Simulation summary

triclinic O8 Pb5 Sn1 [P-1, #2]; HSE (remark: doubtful: it includes the strain energy of another functional's geometry); alloy formation enthalpy from the P21/c parent compounds Sn3O4 and Pb3O4: -104.8 meV/atom